First-principles data

LAK ΔSCF on r²SCAN geometries predicts that an O atom (neighbours Zn at 2.03 Å (which has 4 O), In at 2.16 Å (5 O), In at 2.21 Å (5 O), In at 2.47 Å (6 O); 2.4 Å from the defect) at interstitial H (charge -1; as H on metal; nearest metals In at 1.8 Å, In at 1.9 Å, Zn at 2.9 Å, In at 3.0 Å and Zn at 3.4 Å) in a-In-Zn-O (cation ratio In:Zn = 2:1) (remark: not checked against measurements; a learned potential made the glass; usually not the lowest form at this charge; without the cell's charged background, about 0.2 eV higher per unit of positive charge) has an O 1s binding energy relative to the average for oxygen in the defect-free film of -0.11 eV.
ωB97X-D3(BJ) gives gaseous InHF2⁺ (doublet, rearranged, cation of: difluorohydridoindium) a harmonic vibrational wavenumber (mode 1 of 6, in increasing order) of 73 cm-1, a harmonic vibrational wavenumber (mode 2 of 6, in increasing order) of 232 cm-1, a harmonic vibrational wavenumber (mode 3 of 6, in increasing order) of 283 cm-1, a harmonic vibrational wavenumber (mode 4 of 6, in increasing order) of 428 cm-1, a harmonic vibrational wavenumber (mode 5 of 6, in increasing order) of 618 cm-1 and a harmonic vibrational wavenumber (mode 6 of 6, in increasing order) of 3912 cm-1.
HSE06 predicts that interstitial H near the SiO2/Si0.75Ge0.25(110) interface, with the Si0.75Ge0.25 strained to Si (0.1 Å into the Si0.75Ge0.25 from interface 2, 2 Si neighbours at charge +1, 1 Si at charge -1) (remark: one site in one model; shallow levels aren't counted; its depth differs with its charge) has an energetically favoured charge state with E_F at the top of the Si0.75Ge0.25 valence band of 1 e and a stable defect charge state at E_F = E_C of Si0.75Ge0.25 of -1 e.
B2GP-PLYP-D3(BJ)//ωB97X-D3(BJ) predicts that the gas-phase dissociative ionization e⁻ + ScCl3(NHMe2) → ScCl3⁺ + HNMe2 + 2 e⁻ (remark: not checked against measurements) has a thermochemical threshold at 0 K of 12.85 eV.
ωB97M-V//r²SCAN+rVV10 gives SiH4 adsorbed on fluorinated hexagonal La2O3(0001), with 15.0 F per nm² (coverage 0.83 per nm², intact) (remark: not checked against measurements; one of several forms of this termination; the surface is metastable, as it has a lower form) a ΔE_ads (negative means binding) of -0.33 eV.
PBEsol on rescaled r²SCAN geometries gives a free-standing (100) slab, 1.16 nm thick, of cubic Ir [Fm-3m] (thickness: 6 atomic layers, top-side adsorbate: ordered O at 6.7 atoms/nm², temperature: 300 K, transport direction: [011]) (remark: not checked against measurements) a ballistic conductance per unit width at E − E_F = -0.2 eV of 18.6 G₀/nm, a ballistic conductance per unit width at E − E_F = -0.1 eV of 18.2 G₀/nm, a ballistic conductance per unit width at E − E_F = +0.1 eV of 19.5 G₀/nm and a ballistic conductance per unit width at E − E_F = +0.2 eV of 18.4 G₀/nm.
r²SCAN+rVV10//rev-vdW-DF2 predicts that deposition of solid Ru from gaseous RuO4 and HCOOH by RuO4 + 8 HCOOH → Ru + 8 CO2 + 4 H2 + 4 H2O, with all other species gaseous (remark: this method missed its lab check, putting depositions too far uphill) has a ΔE_rxn (electronic) of -6.62 eV, a free energy of reaction, ΔG_r, at 200 °C and a partial pressure of 1 bar for each gas of -11.36 eV, a free energy of reaction, ΔG_r, at 300 °C and a partial pressure of 1 bar for each gas of -12.18 eV and a free energy of reaction, ΔG_r, at 400 °C and a partial pressure of 1 bar for each gas of -13.02 eV.
r²SCAN predicts that the Sn_Hf–F_O center in monoclinic HfO2 [P2_1/c] (ground-state structure at each charge state q) (remark: not checked against measurements) has a lowest eigenvalue of the elastic dipole tensor in charge state +1, with the Fermi level at the VBM (positive for lattice expansion) of -4.6 eV, a median eigenvalue of P_ij for q = +1 and E_F = E_v (positive = lattice expansion) of 2.0 eV and an elastic dipole tensor, max. principal value (q = +1, E_F at VBM, > 0 for expansion) of 2.9 eV.